[harmonic transition-state theory on optB88-vdW//rev-vdW-DF2] reaction Al(C2H5)3* → Al(C2H5)2* + C2H5* on Al/Ni-terminated NiAl(110) precovered with 2.4 dmap per nm², 1.64 nm² cell, dmap: 1-dimethylamino-2-propoxide (remark: the same calculation in rev-vdW-DF2 missed its lab check on clean surfaces' barriers; it may split as it lands; the layer has a lower arrangement that the search missed; the saddle has no imaginary mode on a rigid slab; may be too fast, as any rise to the separated fragments isn't counted): log10 of the forward rate constant in s⁻¹ (200 °C) = 1.2, log10 of the forward rate constant in s⁻¹ (300 °C) = 2.5, log10 of the forward rate constant in s⁻¹ (400 °C) = 3.4
[rev-vdW-DF2] subsurface H_i in Ru(10-10), the most weakly bound atom of an adsorbed layer of 10.1 H atoms/nm² (7 per cell), with the others left on the surface, most stable site up to 2.15 Å deep: vibrational frequency of H in the fixed host (lowest of three modes) = 834 cm⁻¹, vibrational frequency of H in the fixed host (middle of three modes) = 906 cm⁻¹, vibrational frequency of H in the fixed host (highest of three modes) = 948 cm⁻¹